Compound & Space group & Method & Volume [Å³ per atom] \\
\hline
RuTeS & Pmn21 & r²SCAN+rVV10 & 19 \\